{"compound": "free-standing (101) slab of tetragonal (P42/nmc) Hf0.5Zr0.5O2 with 6 cation layers", "system": "indexed on a 3.6 × 3.6 × 5.2 Å cell, Hf and Zr in alternate planes, with 2 H2O taken up on each face, doped with 1 Sr for Hf and 1 O vacancy per 45 Å² cell, dopants in the outermost cation layer at the face with the higher vacuum level before doping", "method": "PBEsol on r2SCAN+rVV10 geometries", "remark": "the same calculation in r2SCAN+rVV10 missed its lab check", "ΔE_seg from the slab center, negative if favorable [eV per Sr]": -1.202}
{"compound": "bare GaAs(110) surface", "system": "recoil ejection of As from the surface, As on top of the slab, bound to the surface by 3 As-Ga bonds, kicked 50° off the outward normal along a random unobstructed azimuth, 1.35 nm² lateral cell, 0 K", "method": "PBEsol on r2SCAN geometries", "remark": "not checked against measurements", "unrelaxed removal energy of neutral As (all atoms fixed) [eV]": 5.91}
{"compound": "normal-density amorphous SiO2 prepared by bond switching with a single Mo interstitial", "system": "charge +2 e, most stable site in each amorphous cell, cell-averaged", "method": "r2SCAN meta-GGA", "remark": "the glass is a bond-switching model", "net Bader charge of Mo [e]": 1.51, "total spin moment of the cell [μ_B]": 4}
{"compound": "cubic Y2O3", "space_group": "Ia-3, no. 206", "system": "Sn_Y center, at the Y site with 6 O neighbors (average distance 2.28 Å), spin moment 0 μB in the +1 charge state and 1 μB in the 0 charge state", "method": "DD-r2SCAN", "remark": "one charge is never the lowest (negative U); from an extrapolated curve; such barriers missed their lab check, and real ones can be far lower", "classical electron capture barrier at charge +1 from the configuration coordinate diagram [eV]": 0.03, "activation barrier for capture of an electron at charge +1, Marcus model [eV]": 0.00}
{"compound": "rutile TiO2", "space_group": "P42/mnm", "system": "interstitial N", "method": "HSE06 hybrid DFT", "remark": "a lower state may be missing; a charge may not be stable; the host's gap is unsure; this method missed its lab check", "(3+/1−) level relative to the valence band maximum [eV]": 2.16, "(3+/1−) level's depth below the conduction band minimum [eV]": 1.25}
{"compound": "α-cristobalite SiO2(101) with 4.9 single silanols per nm²", "system": "reaction O-B(NMe2)2* + H2O → O-B(NMe2)(OH)* + HNMe2 (co-reactant's ligand exchange; following O-H* + B(NMe2)3 → O-B(NMe2)2* + HNMe2; the grafted B is bonded to one O of the surface), 1.63 nm² cell", "method": "r2SCAN+rVV10", "remark": "this method missed its lab check on barriers; a lower path may exist", "activation energy from the adsorbed state [eV]": 0.85, "ΔETS (vs. separated reactants) [eV]": 0.08, "Ea,rev (from adsorbed products) [eV]": 1.02}
{"compound": "non-crystalline In-Zn oxide of metal composition In:Zn = 1:2", "system": "Zn atom (bonded to 5 O at 2.04 to 2.35 Å), sample 5, generated by quenching, no defect introduced", "method": "r2SCAN with semicore states", "remark": "such values missed their lab check; a learned potential made the glass", "QCC C_Q for Zn-67 [MHz]": -17.2}
{"compound": "In-doped polar orthorhombic HfO2 (Pca2₁) with In on 6.25% of cation sites and charge-compensating vacancies on 1.56% of O sites", "system": "epitaxially strained to the (001) plane of the polar phase at 0% biaxial strain, in its own lowest-energy orientation, single Hf30In2O63 SQS", "method": "r2SCAN meta-GGA", "remark": "not checked against measurements", "shortest cell edge in the pseudocubic setting [Å]": 5.040, "length of the middle pseudocubic axis [Å]": 5.077, "pseudocubic long-axis length [Å]": 5.248}
{"compound": "hydroxylated (0001) surface of α-Al2O3 with a bridging OH density of 15.3 nm⁻²", "system": "reaction O-AlH2(NEtMe2)* + H2O → O-AlH(OH)(NEtMe2)* + H2 (co-reactant's ligand exchange; following O-H* + AlH3(NEtMe2) → O-AlH2(NEtMe2)* + H2; the grafted Al is bonded to one O and one OH of the surface), 1.37 nm² slab cell", "method": "r2SCAN+rVV10", "remark": "this method missed its lab check on barriers; other bonds change too", "activation energy from the adsorbed state [eV]": 0.59, "energy of the transition state above the separated reactants [eV]": -0.11, "activation energy of the reverse reaction starting from the adsorbed products [eV]": 1.32}
{"compound": "TaN", "space_group": "P-62m, no. 189", "system": "Fe in solid solution, chemical-potential range limited by precipitation of the pure elements or by vacancies forming spontaneously, without other compounds as competing phases", "method": "PBEsol on r2SCAN geometries", "remark": "not checked against measurements; may not be converged with the cell's size; this route is in doubt", "Q_int (equilibrium, Ta-rich, from the most stable site) [eV]": 4.94, "Q_int (equilibrium, N-rich, from the most stable site) [eV]": 7.63}
{"compound": "beta-Ga2O3", "space_group": "C2/m, no. 12", "system": "Va_O–N_O pair, O sites with 4 Ga ligands, mean bond length 2.01 Å, and 3 Ga ligands, mean bond length 1.87 Å, net spin moment 1 μB when the charge is +2 and 0 μB when it is +1, metastable geometry at charge +1", "method": "HISS", "remark": "such values missed their lab check", "full width at half maximum of the emission band at 0 K for electron capture at charge +2 [eV]": 0.57}
{"compound": "WCl5 on a Ge(100)-(2×1) slab whose dimer atoms each carry one Cl", "system": "molecular adsorbate, areal density 0.78 nm⁻²", "method": "r2SCAN+rVV10", "net Bader charge of the adsorbate [e]": -0.08, "adsorption-induced change in vacuum level, ΔE_vac [eV]": 0.22, "absolute Hirshfeld spin moment of the adsorbate [μ_B]": 0.95}
{"compound": "non-crystalline Ga-Zn oxide of metal composition Ga:Zn = 1:1", "system": "O atom (bonded to 2 Ga; 2.80 Å from the defect) at an O vacancy with one H 2.2 Å away (charge -1; as H on metal; the missing O was bonded to 1 Ga and 3 Zn; the metals nearest to the vacant site are Ga at 1.5 Å, Zn at 1.7 Å, Zn at 1.8 Å, Zn at 2.0 Å and Ga at 3.3 Å)", "method": "r2SCAN meta-GGA", "remark": "such values missed their lab check; a learned potential made the glass; metals trap two of the electrons; the sign means little, as η is near 1", "¹⁷O quadrupolar coupling constant C_Q [MHz]": 4.18, "EFG asymmetry parameter η": 0.96}
{"compound": "reaction 1/2 [Cu(iPr-amd)]2(g) + 1/2 AlCl3(g) → Cu(s) + 1/2 AlCl(g) + CH3CH(CH3)NC(CH3)NC(CH3)CH3(g) + HCl(g)", "system": "iPr-amd: N,N'-diisopropylacetamidinate", "method": "rev-vdW-DF2", "remark": "this method missed its lab check, putting depositions too far uphill", "ΔEel for the reaction [eV]": 2.21, "ΔG at 200 °C with each gas at 1 bar [eV]": 0.79, "ΔG at 300 °C with each gas at 1 bar [eV]": 0.53, "ΔG at 400 °C with each gas at 1 bar [eV]": 0.27}
{"compound": "the gas-phase dissociative electron attachment e⁻ + Co(MeCp)(C4H6) → Co(MeCp)⁻ + 1,3-C4H6", "system": "ligand: butadiene", "method": "ωB97M-V//ωB97X-D3(BJ)", "remark": "not checked against measurements", "thermochemical threshold at 0 K [eV]": 1.64}
{"compound": "CH3CHOH on Mo(110) in the presence of preadsorbed acac (2.3 ligands/nm²)", "system": "1.75 nm² cell, acac: acetylacetonate", "method": "r2SCAN+rVV10//rev-vdW-DF2", "remark": "the same calculation in rev-vdW-DF2 missed its lab check on clean surfaces; the layer has a lower arrangement that the search missed", "E_f [CH4(g)/H2O(g)/H2(g) reference] [eV]": 1.29}
{"compound": "gaseous Mg(NHMe)2", "system": "name: bis(methylamido)magnesium", "method": "binary-encounter-Bethe (BEB) theory on Hartree-Fock orbitals with an ωB97M-V threshold", "remark": "this method missed its lab check", "peak total electron-impact ionisation cross-section [Å²]": 14.1}
{"compound": "TiSi", "space_group": "Pnma, no. 62", "system": "randomly distributed Si vacancies, defect concentration 24% on the Si sublattice, 12.0 per 100 sites overall, FM starting configuration", "method": "GGA-PBEsol", "remark": "the lattice partly rebuilt itself on relaxing; a cell changed shape, which a film might not allow; not fully relaxed; relaxed without spin", "density of states at the Fermi level [states/(eV atom)]": 0.85}
{"compound": "diamond cubic Si", "space_group": "Fd-3m", "system": "Au on Si's site next to interstitial Fe, charge +1, spin 1, about Cs symmetry, nucleus: Si with 4 Si at 2.35 to 2.36 Å, 4.94 Å from the atom with the most spin", "method": "DD-PBE0 on HSE06 geometries", "remark": "may be spin-contaminated; the isotropic part lacks core polarization", "isotropic HFCC of ²⁹Si [MHz]": 7.45, "²⁹Si anisotropic HFCC A_aniso (A∥ = A_iso + 2A_aniso) [MHz]": 1.26}
{"compound": "Sc-W co-doped m-ZrO2 (P21/c), 6.25 cat% Sc and 3.12 cat% W", "system": "unstressed, disorder represented by a single Zr29Sc2WO64 quasirandom cell", "method": "r2SCAN+rVV10", "monoclinic angle [degrees]": 99.2, "volume/cation [Å3]": 34.82}
{"compound": "the reaction SiCl2OCH(CH3)2* → CH3CH(CH3)O* + SiCl2* on Si/Ti-terminated C54-TiSi2(131) (axes a < b < c)", "method": "harmonic transition-state theory on RPBE//rev-vdW-DF2", "remark": "the saddle has no imaginary mode on a rigid slab; the barrier may be too low, as DFT didn't follow the whole path", "log₁₀ of the forward rate constant kf (s⁻¹) at 200 °C": 8.0, "log₁₀ of the forward rate constant kf (s⁻¹) at 300 °C": 8.9, "log₁₀ of the forward rate constant kf (s⁻¹) at 400 °C": 9.5, "log10 of the reverse rate constant in s⁻¹ at 300 °C, per site at unit coverages": 1.5}
{"compound": "wurtzite AlN", "space_group": "P6_3mc, no. 186", "system": "N_i–Zr_Al pair, charge -2, atom: N with 5 Al at 1.94 to 2.05 Å, 1 Zr at 2.12 Å and 3 N at 2.28 to 2.31 Å, part of the defect", "method": "r2SCAN ΔSCF", "remark": "such values missed their lab check", "ΔEB(N 1s) relative to the perfect crystal [eV]": -3.12, "N 1s initial-state CLS vs. defect-free bulk [eV]": -2.80, "final-state relaxation contribution to the N 1s BE shift from the perfect-lattice value [eV]": -0.32}
{"compound": "gaseous B(OEt)2", "system": "name: diethoxoboron", "method": "binary-encounter-Bethe (BEB) theory on G0W0 levels//ωB97X-D3(BJ)", "remark": "not checked against measurements", "total electron-impact ionization cross section Q_ion(10 eV) [Å²]": 0.207, "total electron-impact ionization cross section Q_ion(12 eV) [Å²]": 0.483, "total electron-impact ionization cross section Q_ion(15 eV) [Å²]": 1.78, "total electron-impact ionization cross section Q_ion(20 eV) [Å²]": 5.22, "total electron-impact ionization cross section Q_ion(30 eV) [Å²]": 10.6, "total electron-impact ionization cross section Q_ion(50 eV) [Å²]": 15.4}
{"compound": "V_O with NH added, near the amorphous Al2O3/amorphous InGa3Zn2O8 interface", "system": "0.7 Å into the a-Al2O3 from interface 1", "method": "HSE06 hybrid DFT", "remark": "one site in one model; a metastable level; includes a wider rearrangement of the stack; this method missed its lab check", "+2/+1 CTL referenced to the VBM of amorphous InGa3Zn2O8 [eV]": 2.43}
{"compound": "non-crystalline In–Ga–Zn oxide with [In]:[Ga]:[Zn] = 3:1:1", "system": "O vacancy with one H 2.4 Å away (charge 0; as H on metal; the missing O was bonded to 3 In and 1 Ga; the metals nearest to the vacant site are Ga at 1.6 Å, In at 2.3 Å, In at 2.5 Å, In at 3.6 Å and Ga at 3.8 Å)", "method": "HSE06 hybrid DFT", "remark": "not checked against measurements; a learned potential made the glass; it may ionize in a larger cell", "energy relative to the average of the two neighboring charge states (positive if this form is never stable) [eV]": 1.27}
{"compound": "monoclinic ZrO2", "space_group": "P2_1/c, no. 14", "system": "F_i–Nb_Zr pair, charge +1, spin 1/2, about C1 symmetry, nucleus: Zr with 7 O at 2.05 to 2.28 Å, 3.03 Å from the atom with the most spin", "method": "DD-PBE0 on HSE06 geometries", "remark": "a lower, rearranged state exists", "quadrupole interaction constant eQV_zz/h for zirconium-91 [MHz]": -21.5, "Voronoi atomic spin population ρ [electrons]": -0.006}
{"compound": "bare Ni(111) substrate", "system": "ordered monolayer of the alkyne C8H6 (R-C≡CH → RCC* + ½ H2, R = phenyl), Γ = 3.21 molecules nm⁻², 1/cell", "method": "rev-vdW-DF2", "remark": "not checked against measurements", "monolayer formation energy per molecule from the uncoated substrate and the vapor (negative values favorable) [eV]": -2.21, "area-normalized reaction energy with respect to the uncoated substrate and the vapor (negative values favorable) [eV/nm²]": -7.1, "work function of the bare surface [eV]": 5.36}
{"compound": "chlorinated monoclinic HfO2(-111), with 9.2 Cl per nm²", "system": "reaction Hf(OH)3* + Cl* + H2O(g) → Hf(OH)4* + HCl(g) at a top Hf atom (originally bonded to 4 O and 3 Cl), 1.31 nm² cell", "method": "rev-vdW-DF2//r2SCAN+rVV10", "remark": "not checked against measurements; a state may be metastable; includes the strain of a crowded layer; may include a rearrangement of the surface", "energy change on ligand uptake [eV]": -0.18}
{"compound": "SiH2(NEt2)2 adsorbed on bare Pt(111)", "system": "coverage 0.60 per nm², intact", "method": "vdW-DF2", "remark": "the same calculation in r2SCAN+rVV10 missed its lab check; at best metastable, as a reacted form is lower in r2SCAN+rVV10", "adsorption energy E_ads (negative = exothermic) [eV]": -1.04}
{"compound": "titanium-doped Hf0.5Zr0.5O2, antipolar orthorhombic phase (Pbca), dopant concentration 12.5% of cation sites", "system": "epitaxially strained to the (111) plane of the polar phase at +2% biaxial strain, in its own lowest-energy orientation, single Hf14Zr14Ti4O64 SQS", "method": "GGA-PBEsol", "remark": "not checked against measurements", "energy relative to the polar orthorhombic Pca2_1 film [meV per formula unit]": 9.4}
{"compound": "non-crystalline In–Ga–Zn oxide with [In]:[Ga]:[Zn] = 2:1:1", "system": "Zn atom (neighbours O at 1.90, 1.92, 2.04 and 2.20 Å; nearest metal Zn at 2.90 Å; 3.39 Å from the defect) at an O vacancy (charge +2; the missing O was bonded to 1 In, 2 Ga and 1 Zn; nearest metals Ga at 2.1 Å, Ga at 2.3 Å, In at 2.7 Å, Ga at 3.0 Å and Zn at 3.0 Å)", "method": "LAK on r2SCAN geometries", "remark": "such values missed their lab check; a learned potential made the glass; includes a lasting rearrangement of the glass", "QCC C_Q for Zn-67 [MHz]": -36.5, "EFG asymmetry parameter η": 0.34}
{"compound": "S diffusion along the coincidence interface of Ir(111) with N-terminated TiN(111)", "system": "matched at 16:13 surface cells, rotated by 13.9°, TiN strained by 0.8% and 0.8%", "method": "RPBE", "remark": "the same calculation in r2SCAN missed its lab check; an idealized interface", "solute segregation energy from the preferred site in bulk iridium (negative for binding) [eV]": -2.26}